Calculated properties

formula & symmetry & method & remark & excess enthalpy over a mechanical mixture of Cm TiPtSe₃Te and Cm HfPtSe₃Te [meV per atom] \\
\hline
triclinic ordered Hf₀.₅Ti₀.₅PtSe₃Te & P1, triclinic & SevenNet-l3i5 (machine-learned potential) & doubtful: it includes the strain energy of another functional's geometry & 1.753 \\